crystal, space group, functional, remark, energy of mixing from TiV5Mo2 and TiV5Cr2 in the I4/mmm structure [meV/atom]
Ti₂V₁₀CrMo₃, #47, LDA, doubtful: it includes the strain energy of another functional's geometry, 2.293
Ti2V10Cr3Mo, Pmmm, LDA, doubtful: it includes the strain energy of another functional's geometry, 2.223